Computed values

Within rVV10, CH3N3O2Se (P-1) (at 8 gigapascals) is found to have a volume of 9 Å^3/atom.
Within LDA, CO2 (Pbcn) (at 4 GPa) is found to have a me* of 0.79 mₑ.
Ga4B3N7 (R3) was studied in MACE-MPA-0 (machine-learned potential), where its enthalpy of formation equals -0.6 eV per atom.
Ag2CaCl4 (C2/m) (at the lattice parameters of Ag2CaBr4) was studied in GFN1-xTB (tight binding), where its elastic-constant Debye temperature TD equals 156.7 K.